Computed values

compound  symmetry  case  functional  result
Ga2AlBN4  P-42m  +1.5% [100]/[001] shear strain  SCAN+rVV10  strain energy per atom 1.467 meV/atom; τ_shear 3.228 GPa
Ir-Rh-Al compound Ir2RhAl3  Cmmm  -2% (001) biaxial strain  SCAN+rVV10  strain energy per atom 12.50 meV/atom; mean in-plane stress σ_∥ (positive = tensile) -6.715 GPa
Ti-Ir-Bi compound TiIrBi  F-43m  -  DFT (r2SCAN)  directionally averaged hole effective mass (harmonic mean) 0.363 m_0; Voigt–Reuss–Hill shear modulus 52.10 GPa; VRH Young's modulus 140.2 GPa; elastic modulus C11 224.6 GPa; elastic modulus C12 115.5 GPa
Sr-Ag-Zn compound SrAgZn  P4/nmm  -  PET-MAD-S 1.6 (machine-learned potential)  Voigt–Reuss–Hill shear modulus 15.58 GPa; VRH Young's modulus 40.76 GPa; elastic modulus C11 56.97 GPa; elastic modulus C12 17.78 GPa; elastic modulus C13 29.99 GPa; elastic modulus C33 49.60 GPa
ZnCdTe2  Cm  -  PET-MAD-S 1.6+D3(BJ) (machine-learned potential)  highest phonon frequency at q = 0 for the cell used in the calculation 181.8 cm⁻¹
KB2TaO6  R-3  -  SevenNet-l3i5 (machine-learned potential)  lowest optical-branch frequency at the BZ center (negative for an imaginary mode) 100.4 cm⁻¹
Sn2PtS4Se2  C2/m  -  rVV10  Voigt–Reuss–Hill shear modulus 20.38 GPa; VRH Young's modulus 51.98 GPa; ν_VRH 0.276
Hf-Cu-Ni-Al compound Hf2CuNi3Al2  P-4m2  -  DFT (PBEsol)  elastic modulus C33 223.8 GPa; elastic modulus C44 40.79 GPa; ν_VRH 0.381; speed of sound (longitudinal, polycrystalline) 4.804 km s⁻¹; polycrystalline shear wave velocity 2.110 km s⁻¹; Debye temperature from elastic constants 295.4 K
Ba2ZnTe2F2  P-4m2  +1.12% [001]/[100] shear strain  AK13  orientationally averaged electronic relative permittivity ε_r,∞ 4.787; n_∞ (orientational average) 2.188
TiSn  P63/mmc  -  DFT (PBEsol)  V/N 21.4 Å3/atom
In3SbTe2  P-3m1  -  DFT (r2SCAN)  V/N 29.4 Å3/atom
Zr2CB  Pmma  -  rSCAN  formation energy from the elements -0.68 eV per atom
aluminum indium nitride AlInN2  P-4m2  +3% [100] uniaxial strain  DFT (r2SCAN)  c lattice constant 4.623 Å; ρ_calc 5.446 g/cc; mean NN distance 1.982 Å; shortest N–X distance (X in the first shell) 1.919 Å; d_max from N to its first coordination shell 2.152 Å; average lateral strain -0.855 %
α-Mg2C3  -  -2.4% (001) biaxial strain  r2SCAN+rVV10  V/N 12.1 Å3/atom
Zn5S4Te  I-4  -  DFT (r2SCAN)  directionally averaged hole effective mass (harmonic mean) 0.382 m_0
yttrium bromide YBr3  R-3  -  rVV10  V/N 34.2 Å3/atom